non-crystalline InGaZnO₄ formed by cooling at 3 kelvin per picosecond, O atom (bonded to 1 In and 2 Ga; 2.87 Å from the defect) at an O vacancy holding one H (charge +1; as H on metal; the missing O was bonded to 1 In, 1 Ga and 1 Zn; nearest metals In at 1.7 Å, Ga at 2.1 Å, Zn at 2.2 Å, Zn at 2.8 Å and Ga at 3.0 Å) by LAK on r2SCAN geometries (remark: such values missed their lab check; a learned potential made the glass) -> quadrupole coupling C_Q of ¹⁷O 3.48 MHz